Simulation summary

When cubic Sr₂PtHfO₆ [Fm3̄m, No. 225] is calculated with r²SCAN, the formation energy from the elements is -2.69 eV atom⁻¹.
We ran r²SCAN on V5PdPt4 [P4/mmm] and found that its formation energy from the elements is -0.55 eV atom⁻¹.